Computed values

With HSE06-D3(BJ) on r2SCAN+rVV10 geometries, we obtain for a heterobilayer of monolayer H-MoTe₂ over a polar monolayer of CuBiP₂S₆ (√3×√3 on 1×1 cells, rotated by 30°, the polar layer strained to fit, as the polar layer's dipole switches from away from H-MoTe2 to toward it) (remark: not checked against measurements; probably too large, from the D3 term) a ΔE per unit area of -3.48 meV/Å².

Calculations on a bilayer heterojunction with a ZrS₂ top layer and a polar CuBiP₂S₆ bottom layer ((√3×√3)R30° on (1×1) supercells, strain on the polar layer, polarization reversed from away from ZrS₂ to toward ZrS₂) with HSE06-D3(BJ) on r2SCAN+rVV10 geometries (remark: not checked against measurements; probably too large, from the D3 term) yield a ΔE per unit area of -3.14 meV/Å².

With optB86b-vdW, we obtain for a single WSe₂ sheet on a polar monolayer In₂S₃ substrate of the α-In₂Se₃ structure type (2×2 on √3×√3 cells at 30° twist, polar layer strained to fit, change on reversing P from away from WSe₂ to toward it) (remark: not checked against measurements; rough, as the gap is nearly or fully closed; sensitive to the choice of valence shells) a ΔE per unit area of 1.23 meV/Å².